Calculated properties

r²SCAN predicts that W2Fe3Si in P63/mmc has a shear modulus of elasticity of 135 GPa and a modulus of elasticity of 341 GPa.

HSEsol gives Rb2PdI6 (rubidium hexaiodopalladate) in I4/m, No. 87 a theoretical E_g (direct) of 0.94 eV, a density ρ of 5.04 g cm⁻³ and a signed distance to the hull of all other phases (positive above) of 18 meV atom⁻¹.

r²SCAN predicts that OsNaO3 in Im-3, No. 204 has a density ρ of 7.92 g cm⁻³, a signed distance to the hull of all other phases (positive above) of 12 meV atom⁻¹ and an atomization energy per atom of 4.97 eV/atom.

r²SCAN gives ZnCaSrN2 in I4mm, No. 107 a density ρ of 4.18 g cm⁻³, a signed distance to the hull of all other phases (positive above) of 33 meV atom⁻¹ and an atomization energy per atom of 3.75 eV/atom.